DFT results

Within B3LYP-D3(BJ) energies with OrbMol vibrations in transition-state theory, B(SMe)3, 450 °C is found to have a log10 selectivity towards oxide of -0.10. Within DFT-PBEsol, Cl on Si(111) at −1% strain is found to have a grafting energy (ΔE_graft) of -0.595 eV per site. Within DFT-r2SCAN, orthorhombic PtSi is found to have a crystal density of 12.29 g cm⁻³, a decomposition energy (negative if stable) of -32 meV atom⁻¹, a cohesive energy of 5.85 eV/atom and a DOS at EF of 0.23 per eV per atom. As measured, it has a density of 12.4 g/cm³ (orthorhombic, 298 K). Within RPBE, a (10-1)-oriented surface of Nb5Te2S2 [C2/m, #12] is found to have a RPBE-calculated hydrogen adsorption energy ΔE_H* of 0.21 eV, a RPBE-calculated sulfur adsorption energy ΔE_S* of -0.88 eV and a DFT-RPBE ΔΔE_ads(H − S) of 1.09 eV.